Relaxed structures from a DFT study of SiH2(NHtBu)2 adsorbed on bare Cu2O(111)

They can include metastable forms and reference structures, such as a clean host or a free molecule. Learned potentials proposed many of the starting structures, and made any amorphous part.

A slab (C8Cu64H22N2O32Si), relaxed in r2SCAN+rVV10 with the first 48 atoms held:
129
Lattice="11.9648 0 0 -5.9824 10.3618 0 0 0 33" pbc="T T F"
O 3.5 1.739 5
O 9.482 1.739 5
O 0.509 6.92 5
O 6.491 6.92 5
Cu -1.04 2.603 5.627
Cu 4.942 2.603 5.627
Cu -4.031 7.784 5.627
Cu 1.951 7.784 5.627
Cu 3.378 0.077 5.687
Cu 9.361 0.077 5.687
Cu 2.124 2.662 5.716
Cu 8.107 2.662 5.716
Cu 0.387 5.258 5.687
Cu 6.369 5.258 5.687
Cu -0.867 7.843 5.716
Cu 5.116 7.843 5.716
O 0.505 3.472 6.111
O 6.487 3.472 6.111
O -2.486 8.653 6.111
O 3.496 8.653 6.111
Cu -2.011 4.684 6.224
Cu 3.971 4.684 6.224
Cu -5.002 9.865 6.224
Cu 0.98 9.865 6.224
O -0.15 0.395 7.472
O 5.833 0.395 7.472
O -3.141 5.576 7.472
O 2.841 5.576 7.472
Cu 0.05 3.676 7.914
Cu 6.032 3.676 7.914
Cu -2.941 8.857 7.914
Cu 3.041 8.857 7.914
Cu 1.334 1.229 8.211
Cu 4.325 1.218 8.158
Cu 7.316 1.229 8.211
Cu 10.307 1.218 8.158
Cu -1.658 6.41 8.211
Cu 1.334 6.399 8.158
Cu 4.325 6.41 8.211
Cu 7.316 6.399 8.158
Cu 2.772 3.872 8.253
Cu 8.754 3.872 8.253
Cu -0.219 9.053 8.253
Cu 5.763 9.053 8.253
O 2.842 2.11 8.836
O 8.824 2.11 8.836
O -0.149 7.291 8.836
O 5.833 7.291 8.836
O 5.748 3.922 9.74
O -3.269 9.101 9.729
O -0.275 3.609 9.751
O 2.827 8.934 9.761
Cu -1.708 4.654 10.298
Cu 1.325 9.886 10.292
Cu -1.741 9.975 10.329
Cu 5.793 2.194 10.401
Cu 4.208 4.702 10.426
Cu 7.263 4.796 10.351
Cu 2.748 7.191 10.411
Cu -3.213 7.378 10.413
Cu -0.248 1.915 10.549
Cu 1.198 4.491 10.463
Cu -0.294 7 10.64
Cu 4.299 9.729 10.605
Cu -4.754 9.865 10.554
Cu 8.763 1.834 10.659
Cu 2.886 2.094 10.651
Cu 5.846 7.286 10.667
O 5.805 0.433 10.929
O -3.161 5.623 10.97
O 2.642 5.464 11.102
O 11.717 0.252 11.412
Cu -0.141 9.606 12.395
O 8.63 1.488 12.483
O 2.983 2.098 12.47
Cu 8.908 4.465 12.457
O -0.456 6.648 12.45
O 5.871 7.248 12.509
Cu 1.269 2.809 12.696
Cu 4.119 7.791 12.741
Cu 3.038 0.25 12.75
Cu 4.541 3.021 12.783
Cu 5.951 5.432 12.825
Cu -4.533 8.196 12.794
Cu 2.422 10.033 12.793
Cu 7.312 2.7 12.894
Cu -0.526 4.872 12.893
Cu 3.248 5.293 12.877
Cu 1.065 7.569 12.903
Cu -1.757 7.866 12.878
Cu 10.143 2.443 12.951
Cu 0.385 0.36 13.195
O 6.016 3.767 13.529
O 2.561 8.357 13.482
O -3.038 8.949 13.484
O -0.309 3.22 13.586
H 3.803 4.968 14.513
H 4.657 9.363 14.491
H 2.09 5.678 14.743
H 3.226 0.911 14.909
H -0.061 1.669 15.02
N 0.535 0.839 15.136
H 9.849 0.423 15.194
H 1.089 3.538 15.188
C 3.025 5.36 15.226
H 6.841 8.539 15.359
C 4.467 9.899 15.427
N 1.958 3.187 15.581
Si 2.115 1.487 15.704
H 3.474 6.243 15.684
H 4.652 3.234 15.807
H 3.871 9.246 16.066
C 5.78 10.276 16.089
C 2.765 4.223 16.227
C 6.624 9.028 16.313
C 4.106 3.638 16.665
H -4.39 9.258 16.798
H 6.083 8.327 16.95
H 2.345 1.051 17.106
H 4.725 4.416 17.114
H 1.053 5.22 17.116
H 10.879 1.546 17.213
C 11.46 0.639 17.402
H 3.968 2.852 17.41
C 2.009 4.794 17.432
H 0.401 0.914 17.943
H 2.585 5.577 17.93
H 4.884 10.353 18.05
H 1.807 3.999 18.152

A slab (C8Cu64H22N2O32Si), relaxed in r2SCAN+rVV10 with the first 48 atoms held:
129
Lattice="11.9648 0 0 -5.9824 10.3618 0 0 0 33" pbc="T T F"
O 3.5 1.739 5
O 9.482 1.739 5
O 0.509 6.92 5
O 6.491 6.92 5
Cu -1.04 2.603 5.627
Cu 4.942 2.603 5.627
Cu -4.031 7.784 5.627
Cu 1.951 7.784 5.627
Cu 3.378 0.077 5.687
Cu 9.361 0.077 5.687
Cu 2.124 2.662 5.716
Cu 8.107 2.662 5.716
Cu 0.387 5.258 5.687
Cu 6.369 5.258 5.687
Cu -0.867 7.843 5.716
Cu 5.116 7.843 5.716
O 0.505 3.472 6.111
O 6.487 3.472 6.111
O -2.486 8.653 6.111
O 3.496 8.653 6.111
Cu -2.011 4.684 6.224
Cu 3.971 4.684 6.224
Cu -5.002 9.865 6.224
Cu 0.98 9.865 6.224
O -0.15 0.395 7.472
O 5.833 0.395 7.472
O -3.141 5.576 7.472
O 2.841 5.576 7.472
Cu 0.05 3.676 7.914
Cu 6.032 3.676 7.914
Cu -2.941 8.857 7.914
Cu 3.041 8.857 7.914
Cu 1.334 1.229 8.211
Cu 4.325 1.218 8.158
Cu 7.316 1.229 8.211
Cu 10.307 1.218 8.158
Cu -1.658 6.41 8.211
Cu 1.334 6.399 8.158
Cu 4.325 6.41 8.211
Cu 7.316 6.399 8.158
Cu 2.772 3.872 8.253
Cu 8.754 3.872 8.253
Cu -0.219 9.053 8.253
Cu 5.763 9.053 8.253
O 2.842 2.11 8.836
O 8.824 2.11 8.836
O -0.149 7.291 8.836
O 5.833 7.291 8.836
O -0.226 3.983 9.732
O -3.297 8.854 9.747
O 5.81 3.832 9.76
O 2.792 9.001 9.761
Cu -4.715 9.904 10.322
Cu 1.232 9.871 10.294
Cu 5.735 2.085 10.376
Cu -0.192 2.254 10.4
Cu 4.298 4.686 10.424
Cu 1.294 4.8 10.422
Cu -1.811 9.753 10.411
Cu 4.282 9.932 10.362
Cu -1.718 4.759 10.53
Cu 2.839 7.293 10.494
Cu 2.796 1.891 10.649
Cu 7.306 4.614 10.565
Cu -3.243 7.176 10.562
Cu -0.126 7.497 10.64
Cu 8.884 2.049 10.663
Cu 5.795 7.078 10.655
O 5.66 0.336 10.969
O -0.208 0.502 10.964
O 2.82 5.558 11.154
O 8.75 5.488 11.365
O 2.738 1.717 12.48
O 9.017 1.996 12.501
O 5.736 6.828 12.483
O -0.06 7.714 12.453
Cu 5.967 9.83 12.535
Cu 6.651 0.344 12.587
Cu -1.421 3.002 12.642
Cu 0.03 5.843 12.555
Cu 1.391 2.918 12.752
Cu 5.726 5.021 12.835
Cu -1.787 8.213 12.836
Cu 4.313 2.596 12.868
Cu 7.338 2.684 12.852
Cu 3.127 4.887 12.905
Cu -3.454 10.303 12.929
Cu 9.057 0.238 13.031
Cu 7.205 7.814 12.99
Cu 4.391 7.988 12.958
Cu 1.545 8.431 12.957
Cu -2.633 5.379 13.14
O 0.017 4.043 13.242
O 5.807 3.356 13.528
O -3.333 8.66 13.667
O 3.088 8.944 13.741
H 2.415 6.066 14.464
H 0.235 5.928 14.558
H 3.376 4.5 14.745
Si -0.282 4.503 14.927
H 7.246 5.753 14.943
H 8.06 3.387 14.966
N -1.993 5.332 14.976
H -1.783 6.327 15.09
C 3.017 5.47 15.17
H -0.862 3.144 15.26
H 3.902 6.057 15.426
H -3.863 7.022 15.838
C 7.777 5.978 15.876
C 8.462 3.59 15.964
N 1.014 4.292 16.059
C 8.958 5.027 16.055
H 9.248 2.867 16.172
H 1.069 7.018 16.343
C 2.156 5.14 16.412
H 1.023 3.408 16.548
H 7.648 3.443 16.677
H 7.068 5.861 16.7
H 3.385 3.439 16.963
C 1.696 6.461 17.04
H 2.551 7.088 17.305
C 3.03 4.375 17.403
C -2.347 5.275 17.413
H -2.004 6.311 17.495
H -1.486 4.618 17.552
H 3.9 4.968 17.691
H 1.117 6.256 17.942
H 8.908 5.088 18.22
H 2.461 4.142 18.306
